First-principles data

When H_i in amorphous InGaZnO4 (charge -1, with H bonded to Ga at 1.75 Å, In at 2.00 Å, and 2.41 Å from the nearest O) is calculated with DFT (r2SCAN) (remark: a learned potential made the glass; this method's wavenumbers just missed their lab check), the highest hydrogen mode frequency, harmonic is 1302 cm-1 and the Bader charge of the hydrogen atom is -0.47 e.